r2SCAN+rVV10 on rescaled rev-vdW-DF2 geometries run on F penetration into RuAl(110) (Al/Ru termination), initial state: most stable surface site, final state: most stable subsurface site down to 2.15 Å, moving atom: the most weakly adsorbed of 4 F per cell (5.3 nm⁻²), others remain adsorbed (remark: not checked against measurements; the slab may have a lower magnetic state) finished: ZPE-uncorrected overall barrier = 4.37 eV
CCSD(T)//ωB97X-D3(BJ) run on gas-phase dissociation Zn(Me-amd) → Zn + Me-amd, Me-amd: N,N'-dimethylacetamidinato (remark: not checked against measurements) finished: BDE(0 K) = 1.40 eV
binary-encounter-Bethe (BEB) theory on G0W0 levels//ωB97X-D3(BJ) run on gaseous MoO2(NH2)2, name: diamidodioxomolybdenum (remark: not checked against measurements) finished: electron-impact TICS at 70 eV = 13.2 Å², electron-impact TICS at 100 eV = 13.2 Å², electron-impact TICS at 200 eV = 11.1 Å², electron-impact TICS at 500 eV = 6.76 Å², electron-impact TICS at 1000 eV = 4.17 Å²
r2SCAN+rVV10//rev-vdW-DF2 run on the reaction HCOOH* → HCO* + OH* on Mo(321) precovered with 7.2 Cl per nm², 1.11 nm² cell (remark: the same calculation in rev-vdW-DF2 missed its lab check on clean surfaces' barriers; the layer rearranges into a higher form than its reference, and a lower one may exist) finished: activation barrier relative to the adsorbed reactant = 0.52 eV
HSE06 on r2SCAN geometries run on lanthanum interstitial in amorphous GeO2, lowest-energy site per supercell, averaged over supercells (remark: not checked against measurements; a learned potential made the glass) finished: ε(1+/3+) − Ev = 2.36 eV
PBEsol ΔSCF on HSE06 geometries run on (001)Si/SiO2 structure, O atom (bonded to 2 Si at 1.60 to 1.63 Å with an angle of 158°; 3.5 Å from the defect's centre; 1.0 Å into the Si from the interface) at a Si dangling bond (backed by three Si, a model of the Pb1 centre) with added O (charge 0; spin moment 1 μB; 0.6 Å into the Si from the interface) in a stack (remark: atoms' shifts narrowly missed their lab check; one small model of the interface; the mean of any spin-split line; the defect has rebonded away from its first site; includes this model's interface dipole) finished: O 1s CLS vs. mean BE inside defect-free a-SiO2 = -1.47 eV
r²SCAN run on zinc-blende indium monophosphide (#216), P_i defect, charge -1, C2 symmetry, local vibrational mode: the 3rd highest of 4 found about its light atoms, in a phonon gap (remark: may depend on the cell's size and k-points) finished: squared amplitude of the mode's normalized mass-weighted eigenvector on one P atom 2.17 Å from the defect's P = 0.34, mode kinetic energy fraction on the defect P = 0.33, mode kinetic energy fraction on In at 2.49 Å from the defect's P = 0.07, fraction of the mode's kinetic energy on a nearby In atom (larger contribution of 2 such atoms) = 0.07, mode kinetic energy fraction on In at 2.44 Å from the defect's P = 0.04, fractional contribution of a nearby indium atom to the kinetic energy of the mode (lesser of 2 such contributions) = 0.04
HSE06 run on wurtzite aluminium nitride, nearest-neighbor Zn_Al–Be_Al pair, charge -1, spin 1/2, about Cs symmetry, nucleus: Al with 4 N at 1.87 to 1.90 Å, 1.9 Å from the atom with the most spin, mean of 2 alike (remark: the isotropic part lacks core polarization) finished: isotropic ²⁷Al HFCC = -25.6 MHz, axial part b of the aluminum-27 hyperfine interaction (A∥ = A_iso + 2b) = 0.92 MHz
r2SCAN+rVV10 run on 2×1-reconstructed (100) face of silicon with each row consisting of identically oriented NH2–Si–Si–H dimers, band of the wag of NH2 bonded to Si (mixed with the bend of SiH bonded to three Si; the higher in wavenumber of 2 such; one mode per cell) at the reacting site after the step N-H* + SiMe3(NMe2) → N-SiMe3* + HNMe2, 1.2 nm² per periodic cell (remark: the product may have lower forms) finished: harm. freq. = 599 cm⁻¹
harmonic transition-state theory on optB88-vdW//rev-vdW-DF2 run on surface step TaF_ads → Ta_ads + F_ads on TaSi2(10-12) (Si-terminated) with 3.9 Cl per nm² preadsorbed, slab cell with a surface area of 1.53 nm² (remark: the same calculation in rev-vdW-DF2 missed its lab check on clean surfaces' barriers; an adsorbed state may be short-lived) finished: log10 of the reverse rate constant in s⁻¹ at 300 °C, per site at unit coverages = 10.9
HSE06 at r2SCAN's lattice run on c-indium sesquioxide, nearest-neighbor O_i–Sn_In pair, C1-symmetric defect with net charge +1 finished: O–O bond length at the defect = 1.447 Å
B3LYP-D4/C-PCM run on the third transition state in the aqueous cleavage of the Si-N bond of Si(OH)2F-NHSiH3 (a cluster model of silicon nitride) by H2PO4⁻, 3 further explicit waters, etchant at 1 mol/L, associative path; at this point: Si-N breaks finished: silicon–nitrogen separation along the bond to the leaving group = 2.789 Å, unsigned wavenumber of the imaginary mode = 54 cm⁻¹
CCSD(T)//ωB97X-D3(BJ) run on gas-phase dissociation VCp(OH) → V(OH) + Cp (remark: not checked against measurements) finished: BDE(0 K) = 4.91 eV
LAK on r2SCAN geometries run on InSb (space group F-43m) doped with 4.5×10²⁰ cm⁻³ Se occupying 3.12% of the Sb sublattice, non-SOC calculation, ordered array of charge-neutral dopants, undoped r2SCAN+rVV10 cell parameters (remark: the same calculation in HSE06 missed its lab check; the Fermi level is uncertain; the sampled k-points may miss some valleys) finished: Fermi level position with respect to the valence band edge (EF − Ev) = 1.191 eV, optical band gap widening = 0.921 eV
rev-vdW-DF2 run on sublimation 1/2 In2(C5H10N)2(Me)4(s) → InC7H16N(g) (C5H10N has SMILES [NH-]C1CCCC1), molecular crystal, space group P21, hypothetical packing copied from the Al analogue (remark: this method missed its lab check on differences between like compounds; the real compound may be bridged, and far less volatile) finished: ZPE correction to the sublimation energy = -6.4 kJ/mol
r²SCAN run on Ta2Si (ditantalum silicide) (#140) finished: bulk density of states at the Fermi energy = 0.480 states/(eV atom)